DFT results

Formula	System	Functional	Remark	Result
substitutional nitrogen (N_O) near the interface in an amorphous Al2O3-on-InGaZnO4 stack, both layers amorphous	2.6 Å into the amorphous Al2O3 from interface 2, at a site bonded to 2 Al, Fermi level at the VBM of amorphous InGaZnO4, against N2 molecules and O2 molecules	r2SCAN	one site in one model; its depth differs with its charge; not checked against measurements	formation energy (charge +1) 4.30 eV
chlorine interstitial (Cl_i) in a-In-Ga-Zn-O with In:Ga:Zn = 5:1:6	average over sites, Fermi energy at the conduction band bottom, with respect to ½Cl2	DD-PBE0	a learned potential made the glass; not checked against measurements	formation energy (charge -1) -0.89 eV
PF2 on Al-terminated Ni2Al3(10-11)	-	RPBE//rev-vdW-DF2	the same calculation in rev-vdW-DF2 missed its lab check; some starts fell apart, so it may be short-lived	formation energy (against HF(g), PH3(g) and H2(g)) -1.28 eV
SiClOCH(CH3)2 adsorbed on the Si/Ti-terminated Ti5Si3(0001) surface	-	optB88-vdW//rev-vdW-DF2	the same calculation in rev-vdW-DF2 missed its lab check; the program warned about an electronic state	formation energy (against CH4(g), H2O(g), SiH4(g), HCl(g) and H2(g)) -1.98 eV
vacancy on the Ga site near the interface of SiO2 on both polar surfaces of GaN	0.6 Å into the GaN from interface 1, the Ga face, (0001), of GaN against SiO2, at a site bonded to 3 N + 1 O, Fermi level at the VBM of GaN, against α-Ga	HISS	one site in one model; includes a wider rearrangement of the stack; not converged with the cell's size; a hybrid's energy for a metal is a doubtful reference; not checked against measurements	formation energy (charge +3) -0.08 eV
Si vacancy near the SiO2/relaxed Si0.5Ge0.5(001) interface	1.8 Å into the Si0.5Ge0.5 from interface 2, at a site bonded to 1 Ge + 1 O + 2 Si, Fermi level at the VBM of Si0.5Ge0.5, against Si	HSE06	one site in one model; not checked against measurements	formation energy (charge -2) 3.70 eV
AlH(CH3) adsorbed on Al-terminated Al3Ti(110) precovered with 3.6 N(CH3)2 per nm²	1.4 nm² cell	RPBE//rev-vdW-DF2	the same calculation in rev-vdW-DF2 missed its lab check on clean surfaces; the layer rearranges into a higher form than its reference, and a lower one may exist	formation energy (against Al(s) and CH4(g)) 0.40 eV; change in adsorption energy from the clean surface (positive if weaker) 0.24 eV
Ti(HCl)(NH2)CpCl2 adsorbed on N/Ti-terminated TiN(100)	-	r2SCAN+rVV10//rev-vdW-DF2	the same calculation in rev-vdW-DF2 missed its lab check; some starts fell apart, so it may be short-lived	formation energy (against Ti(s), CH4(g), HCl(g), NH3(g) and H2(g)) -0.63 eV
interstitial Cl in amorphous In-Ga-Zn oxide (In:Ga:Zn = 1:1:4)	at a site where it rests at charge -1 as a chloride ion, with Cl bonded to Zn at 2.43 Å, In at 2.57 Å, Zn at 2.77 Å, Fermi level at the conduction band minimum, against ½Cl2	r2SCAN	a learned potential made the glass; not checked against measurements; one site in one model; includes a lasting rearrangement of the glass	formation energy (charge -1) -1.51 eV
Si on Hf's site near the interface of monoclinic HfO2(001) on amorphous SiO2	5.8 Å into the monoclinic HfO2 from interface 1, at a site bonded to 7 O, Fermi level at the VBM of monoclinic HfO2, against Si and hcp Hf	HSE06	one site in one model; includes a wider rearrangement of the stack; a hybrid's energy for a metal is a doubtful reference; not checked against measurements	formation energy (charge +2) 2.27 eV
Si in place of C close to the boundary between the Al2O3 film and the 4H-SiC(0001) substrate	5.8 Å into the 4H-SiC from interface 2, the C face, (000-1), of 4H-SiC against Al2O3, at a site bonded to 4 Si, Fermi level at the VBM of 4H-SiC, against Si and graphite	r2SCAN	one site in one model; not checked against measurements	formation energy (charge +2) 4.24 eV; formation energy (charge +1) 3.94 eV; formation energy (charge 0) 4.05 eV
O vacancy close to the GaN(0001)/Al2SiO5 interface	0.8 Å into the amorphous Al2SiO5 from interface 1, the Ga face, (0001), of GaN against Al2SiO5, at a site bonded to 2 Al + 1 Ga, Fermi level at the VBM of GaN, against O2 molecules	HSE06	one site in one model; not checked against measurements	formation energy (charge +1) 2.39 eV; formation energy (charge 0) 5.13 eV
a Si vacancy near the interface of Si2N2O on Si(001)	5.0 Å into the Si from interface 2, at a site bonded to 4 Si, Fermi level at the VBM of Si, against Si	r2SCAN	one site in one model; a nearby site is lower; a lower state of another sort isn't counted; its rebonding leaves an atom further out short of a bond; not converged with the cell's size; not checked against measurements	formation energy (charge +1) 3.38 eV
atomic N adsorbed on Si-terminated NbSi2(10-12) precovered with 2.0 N per nm²	1.53 nm² cell	rev-vdW-DF2	this method missed its lab check on clean surfaces; the surface itself rearranges; the search may have missed a lower arrangement of the layer	formation energy (against NH3(g) and H2(g)) -0.34 eV; change in adsorption energy from the clean surface (positive if weaker) 0.06 eV
CH3CH2O on Ru(0001) with 2.9 preadsorbed PF3 per nm²	periodic surface cell of 1.02 square nanometres	RPBE//rev-vdW-DF2	the same calculation in rev-vdW-DF2 missed its lab check on clean surfaces	formation energy (against CH4(g), H2O(g) and H2(g)) 1.95 eV; change in adsorption energy from the clean surface (positive if weaker) 0.11 eV
AlH(CH3) adsorbed on Al-terminated γ-TiAl(110) precovered with 4.4 N(CH3)2 per nm²	periodic surface cell of 1.37 square nanometres	rev-vdW-DF2	this method missed its lab check on clean surfaces; the layer rearranges into a higher form than its reference, and a lower one may exist	formation energy (against Al(s) and CH4(g)) -0.59 eV; change in adsorption energy from the clean surface (positive if weaker) -0.29 eV
a Ga vacancy near the interface of HfO2 on GaN(0001)	4.2 Å into the GaN from interface 2, the N face, (000-1), of GaN against HfO2, at a site bonded to 4 N, Fermi level at the VBM of GaN, against α-Ga	r2SCAN	one site in one model; the defect moves or rebonds away from this site; not checked against measurements	formation energy (charge +2) 6.62 eV; formation energy (charge +1) 7.29 eV
CH3C(O)2CHC(O)O adsorbed on the Rh (100) facet	-	rev-vdW-DF2	this method missed its lab check	formation energy (against CH4(g), H2O(g) and H2(g)) 4.49 eV
an O vacancy near the interface of Al2O3 on As-terminated GaAs(001)	2.2 Å into the amorphous Al2O3 from interface 1, the upper As-terminated (001) face of GaAs against Al2O3, at a site bonded to 4 Al, Fermi level at the VBM of GaAs, against O2 molecules	r2SCAN	one site in one model; includes a wider rearrangement of the stack; not converged with the cell's size; not checked against measurements	formation energy (charge 0) 6.33 eV
O_i in low-density a-InGaZnO4 (ρ = 5.53 g/cm³)	site hosting a peroxo group at defect charge 0, one O neighboring Zn at 1.96 Å and In at 2.13 Å, its partner three In at 2.18, 2.24 and 2.33 Å, Fermi level at the bottom of the conduction band, with respect to 1/2 O2	r2SCAN	a learned potential made the glass; not checked against measurements, and a related check on crystals missed; one site in one model; includes a lasting rearrangement of the glass	formation energy (charge -2) -1.10 eV
CH(ads) on NiSi2(111) with Si termination and a precoverage of 15.6 Si/nm²	periodic surface cell of 1.15 square nanometres	RPBE//rev-vdW-DF2	the same calculation in rev-vdW-DF2 missed its lab check on clean surfaces; the surface itself rearranges; an adsorbed state may be short-lived	formation energy (against CH4(g) and H2(g)) 2.47 eV; change in adsorption energy from the clean surface (positive if weaker) 0.32 eV
F_i point defect near the interface of a-HfO2 on a-In3GaZn2O8	0.6 Å into the amorphous HfO2 from interface 2, bonded to 1 Hf at charge +1, bonded to 2 Hf at charge -1, Fermi level at the VBM of amorphous In3GaZn2O8, against F2 molecules	HSE06	one site in one model; includes a wider rearrangement of the stack; not converged with the cell's size; not checked against measurements	formation energy (charge 0) -0.84 eV; formation energy (charge -1) 0.21 eV
PF adsorbed on the Co/Si-terminated CoSi2(110) surface	-	RPBE//rev-vdW-DF2	the same calculation in rev-vdW-DF2 missed its lab check	formation energy (against HF(g), PH3(g) and H2(g)) -0.49 eV
H interstitial close to the Ge(001)/Al2O3 interface	5.8 Å into the amorphous Al2O3 from interface 2, the lower (001) face of Ge against Al2O3, bonded to 1 O at charge +1, bonded to 2 Al at charge -1, Fermi level at the VBM of Ge, against H2 molecules	HISS	one site in one model; its depth differs with its charge; not checked against measurements	formation energy (charge -1) 2.53 eV
O vacancy near the interface of orthorhombic HfO2(100) on amorphous Al2O3	1.0 Å into the amorphous Al2O3 from interface 2, at a site bonded to 2 Al + 1 Hf, Fermi level at the VBM of orthorhombic HfO2, against O2 molecules	r2SCAN	one site in one model; not checked against measurements	formation energy (charge +1) 3.65 eV; formation energy (charge 0) 6.72 eV
hydrogen interstitial (H_i) in a-In-Ga-Sn-O with In:Ga:Sn = 4:1:1	average over sites, Fermi energy at the conduction band bottom, with respect to ½H2	r2SCAN	a learned potential made the glass; not checked against measurements; some of its traps are shallow in r2SCAN, and may ionise in a larger cell	formation energy (charge -1) 1.00 eV
CH3CH2CH2CH2 adsorbed on the Si-terminated HfSi(210) surface (b < c < a)	-	r2SCAN+rVV10//rev-vdW-DF2	the same calculation in rev-vdW-DF2 missed its lab check	formation energy (against CH4(g) and H2(g)) 2.40 eV
single Si vacancy in the near-interface region of Al2O3 on (001)-oriented Si	8.6 Å into the Si from interface 2, the lower (001) face of Si against Al2O3, at a site bonded to 4 Si, Fermi level at the VBM of Si, against Si	r2SCAN	one site in one model; a nearby site is lower; a lower state of another sort isn't counted; not checked against measurements	formation energy (charge +2) 4.39 eV
O interstitial defect in the vicinity of the orthorhombic Hf0.5Zr0.5O2(100)/a-SiO2 interface	0.5 Å into the amorphous SiO2 from interface 2, bonded to 1 O + 1 Zr at charge 0, bonded to 1 Hf + 1 Si + 1 Zr at charge -2, Fermi level at the VBM of orthorhombic Hf0.5Zr0.5O2, against O2 molecules	HSE06	one site in one model; not checked against measurements	formation energy (charge 0) 2.05 eV; formation energy (charge -2) 5.38 eV
interstitial O in amorphous Ga-Zn oxide (Ga:Zn = 1:5)	at a site where it rests at charge 0 as a peroxide ion, with O bonded to Zn at 2.02 Å, Zn at 2.03 Å, Zn at 2.10 Å, and O bonded to Zn at 1.96 Å, Zn at 2.16 Å, Fermi level at the conduction band minimum, against ½O2	HISS	a learned potential made the glass; not checked against measurements, and a related check on crystals missed; one site in one model; a lower form exists; includes a lasting rearrangement of the glass	formation energy (charge -2) -2.00 eV
CH2C(C)CH2 on Al-terminated D0₂₃-ZrAl3(110)	-	optB88-vdW//rev-vdW-DF2	the same calculation in rev-vdW-DF2 missed its lab check	formation energy (against CH4(g) and H2(g)) 3.94 eV
V_C near the interface of SiO2 on the polar faces of 4H-SiC, model 3	1.2 Å into the 4H-SiC from interface 1, the Si face, (0001), of 4H-SiC against SiO2, at a site bonded to 4 Si, Fermi level at the VBM of 4H-SiC, against graphite	HSE06	one site in one model; the defect moves or rebonds away from this site; not checked against measurements	formation energy (charge +2) 1.51 eV; formation energy (charge +1) 3.02 eV